Simulation summary

| compound | symmetry | functional | spin contribution to the Lu magnetic moment [μ_B] |
|---|---|---|---|
| Lu | P63/mmc | HSE06+D3 | 0.35 |